Computed values

tetragonal ordered ZnSe0.8Te0.2 [I-4m2, No. 119], (100) plane strained biaxially by -2% by PBE -> strain energy E_s 6.820 meV/atom, mean biaxial stress (tension positive) -2.135 GPa
monoclinic Bi4NO4Br [C2/m, No. 12], -3% axial strain in the [010] direction by PBEsol -> strain energy E_s 6.594 meV/atom, uniaxial stress σ (positive in tension) -3.842 GPa
trigonal ordered In0.5Ga0.5N [P3m1, No. 156], (10-10) in-plane biaxial strain of +2%, no out-of-plane cell relaxation by LDA -> strain energy E_s 12.63 meV/atom, mean biaxial stress (tension positive) 7.468 GPa
Mg2TiSiO6 [R3], +3% uniaxial strain along [0001] by PBEsol (remark: doubtful: it includes the strain energy of another functional's geometry) -> strain energy E_s 11.00 meV/atom
rhombohedral ordered GaP0.2As0.8 [R3m, No. 160], (0001) plane strained biaxially by +1.5% by PET-OMat-S (machine-learned potential) -> strain energy E_s 4.724 meV/atom, mean biaxial stress (tension positive) 2.081 GPa
monoclinic ordered Ge1.5Si1.5N4 [C2, No. 5], (010) plane strained biaxially by -2.4% by PBE -> strain energy E_s 11.82 meV/atom, mean biaxial stress (tension positive) -7.203 GPa
trigonal Cd2OS [P3m1, No. 156], (0001) plane strained biaxially by +3.6% by PET-OMat-S+D3(BJ) (machine-learned potential) -> strain energy E_s 14.46 meV/atom, mean biaxial stress (tension positive) 2.978 GPa
orthorhombic PdHg2Zn [Pmm2, No. 25], (001) plane strained biaxially by -3% by optB88-vdW (remark: doubtful) -> strain energy E_s 8.972 meV/atom
TiNbCo4Al2 [P-4m2], +1% biaxial strain in the (001) plane, other dimensions held by PET-OMat-S (machine-learned potential) -> strain energy E_s 3.366 meV/atom, mean biaxial stress (tension positive) 4.036 GPa
tetragonal Ti2Ag [I4/mmm, No. 139], (001) plane strained biaxially by -1% by EAM (force field) -> strain energy E_s 1.040 meV/atom, mean biaxial stress (tension positive) -0.968 GPa
antiperovskite Na3OCl, (001) plane strained biaxially by -1% by r2SCAN -> strain energy E_s 1.049 meV/atom, mean biaxial stress (tension positive) -0.966 GPa
tetragonal Be12V [I4/mmm, No. 139], (001) plane strained biaxially by +1% by PET-OMat-S (machine-learned potential) -> strain energy E_s 1.668 meV/atom, mean biaxial stress (tension positive) 3.181 GPa
GaAl3N4 [Cm], -0.5% biaxial strain in the (001) plane by PET-OMAD-S (machine-learned potential) -> strain energy E_s 0.605 meV/atom, mean biaxial stress (tension positive) -1.831 GPa
monoclinic HfSnSe4 [C2/m, No. 12], (100) plane strained biaxially by +3.6% by PBE+D3(BJ) -> strain energy E_s 22.79 meV/atom, mean biaxial stress (tension positive) 3.859 GPa
Ta2O5 [Pmmn], +1% biaxial strain in the (100) plane by PBEsol -> strain energy E_s 3.017 meV/atom, mean biaxial stress (tension positive) 3.632 GPa
tetragonal niobium monophosphide [I4_1md, No. 109], (001) plane strained biaxially by +1.5% by PET-OMat-S (machine-learned potential) -> strain energy E_s 7.792 meV/atom, mean biaxial stress (tension positive) 5.064 GPa